compound; space group; system; theory; remark; result
H-terminated Si(110) (one H per top-layer Si atom); -; reaction Si-H* + SiH3Cl → Si-SiH3* + HCl, in-plane cell area 1.25 nm²; HSE06-D3(BJ)//r²SCAN+rVV10; r2SCAN+rVV10 missed its lab check on barriers; "Ea from the adsorbed state 2.18 eV; ETS relative to the separated reactants 1.89 eV"
β-Si3N4(0001) with 6.0 × 10¹⁴ NH2/cm² and 6.0 × 10¹⁴ NH/cm²; -; "etch step (*N)2(*NH)GeF + HF(g) + H2O(g) → (*N)2GeF2···*NH2 + H2O(g) (HF adding across the Ge-N back bond (to *NH), with H2O as the proton's relay; Ge in place of the reacting Si atom), A_cell = 1.50 nm²"; transition-state theory on RPBE//r²SCAN+rVV10; r2SCAN+rVV10 missed its lab check on barriers; "log10 k (k in s⁻¹, reaction from the adsorbed state, 25 °C) -10.9; log10 k (k in s⁻¹, reaction from the adsorbed state, 250 °C) -1.1; log10 k (k in s⁻¹, reaction from the adsorbed state, 600 °C) 4.0"
MgIn; P4/mmm; -; RPBE; not checked against measurements; "AFS (sum of spin-up and spin-down) 38.1 Å⁻²; mean Fermi velocity vF 14.2 ×10⁵ m/s; DOS at EF 0.421 states/(eV atom)"
reaction Mo((CH3)3CN)2(N(CH3)2)2* → Mo((CH3)3CN)2(N(CH3)2)* + N(CH3)2* on Mo(110) precovered with 9.1 O per nm²; -; slab cell with a surface area of 1.75 nm²; optB88-vdW//rev-vdW-DF2; "the same calculation in rev-vdW-DF2 missed its lab check on clean surfaces' barriers; the saddle has no imaginary mode on a rigid slab"; "energy of the activated complex relative to the reactant in the gas phase -2.81 eV; ΔETS relative to the clean surface (gas-phase reference for both) 1.20 eV"